Calculated properties

palladium nickel silicide (PdNiSi2) (space group Pmn21, #31) | r²SCAN+rVV10 | density of states N(E) averaged over approximately E_F ± 0.2 eV 0.282 states/eV per atom
Ti2Te2P (space group R-3m, #166), two-dimensional (2D) nanosheet, 2 monolayers | r²SCAN+D3(BJ) | density of states N(E) averaged over approximately E_F ± 0.2 eV 0.396 states/eV per atom
Co-Cu-Al compound CoCuAl (space group F-43m, #216), (110) slab, 5.8 Å thick film | PBEsol (remark: doubtful) | density of states N(E) averaged over approximately E_F ± 0.2 eV 0.913 states/eV per atom | spin polarisation in the vicinity of the Fermi level -51.14 % | largest on-site spin moment 1.306 μ_B
molybdenum (Mo) | r2SCAN | density of states N(E) averaged over approximately E_F ± 0.2 eV 0.577 states/eV per atom | ⟨v_F⟩ 8.184 10⁵ m/s
Ag-Cu-Sn compound Ag2CuSn (space group P21/m, #11) | PBE | density of states N(E) averaged over approximately E_F ± 0.2 eV 0.245 states/eV per atom
TaAsP, film with its surfaces parallel to the (100) planes, ~12 Å thick, indexed on the ordered crystal's axes, outermost As replaced by Sb | r2SCAN (remark: doubtful: the average over energy may be far from the value at the Fermi level itself, and can even change the other way) | density of states N(E) averaged over approximately E_F ± 0.2 eV 0.286 states/eV per atom
TiGeSi (space group C2/c, #15), (001) slab, 4.3 Å thick film | vdW-DF2 | density of states N(E) averaged over approximately E_F ± 0.2 eV 0.761 states/eV per atom
tetragonal Ba122 | PBE | density of states N(E) averaged over approximately E_F ± 0.2 eV 0.624 states/eV per atom
rhombohedral vanadium sesquioxide, (0001) slab, 4.8 Å thick film | PBE | density of states N(E) averaged over approximately E_F ± 0.2 eV 0.653 states/eV per atom | spin polarisation in the vicinity of the Fermi level 97.11 % | largest on-site spin moment 1.901 μ_B
Cu, (110) film, about 10 Å thick, with Fe for the outermost Cu | PBE (remark: doubtful) | density of states N(E) averaged over approximately E_F ± 0.2 eV 0.642 states/eV per atom
Hf2VSe6 (space group C2/m), sheet, 1 layer | LDA | density of states N(E) averaged over approximately E_F ± 0.2 eV 0.532 states/eV per atom | spin polarisation in the vicinity of the Fermi level 76.06 % | largest on-site spin moment 1.070 μ_B
NbAsP (space group C2/m, #12), (100) slab, 4.0 Å thick film | r2SCAN | density of states N(E) averaged over approximately E_F ± 0.2 eV 0.538 states/eV per atom